{"formula": "monoclinic InBiS2", "sg": "P2/c, monoclinic", "xc": "DFT-PBEsol", "formation energy per atom [eV/atom]": -0.44}
{"formula": "rhombohedral Li2B", "sg": "R-3m, rhombohedral", "xc": "DFT-PBEsol", "formation energy per atom [eV/atom]": -0.10}
{"formula": "orthorhombic PSF3", "sg": "Pmn2_1, orthorhombic", "xc": "r2SCAN+D4", "remark": "without LO-TO splitting", "highest optical phonon frequency at Γ [cm⁻¹]": 952}
{"formula": "orthorhombic TaNb5As2P4", "sg": "Imm2, orthorhombic", "case": "biaxially strained by -2% in the (001) plane", "xc": "DFT-r2SCAN", "unit-cell edge length a [Å]": 3.305, "unit-cell parameter b [Å]": 3.308, "c-axis lattice parameter [Å]": 35.39, "crystal density [g/cm^3]": 7.888, "avg. NN distance r_NN [Å]": 2.534, "minimum first-shell coordination distance d_min of Nb [Å]": 2.524}
{"formula": "trigonal Mg3AgCu2", "sg": "P-3m1, trigonal", "xc": "DFT-PBEsol", "(ρλ)_ab [10⁻¹⁶ Ω m²]": 8.551, "ρλ along the c-axis [10⁻¹⁶ Ω m²]": 8.636, "Hill-averaged Poisson ratio": 0.310, "longitudinal acoustic velocity (polycrystalline average) [km s⁻¹]": 4.725, "v_t (polycrystal) [km s⁻¹]": 2.481, "Θ_D (elastic) [K]": 328.0}
{"formula": "monoclinic Fr2Li2Hg2TeSe3", "sg": "C2, monoclinic", "xc": "DFT-r2SCAN", "electron effective mass m* [m₀]": 0.15}
{"formula": "Ti2TaSn", "sg": "Cmcm", "xc": "MS0", "electronic DOS in a window of about ±0.2 eV centered on the Fermi energy [states/eV per atom]": 0.825}
{"formula": "tetragonal BaNi2Si2O7", "sg": "I4/mmm, tetragonal", "xc": "SevenNet-0 (machine-learned potential)", "remark": "not the ground state", "lowest optical-branch frequency at the BZ center (negative for an imaginary mode) [cm⁻¹]": -366.6}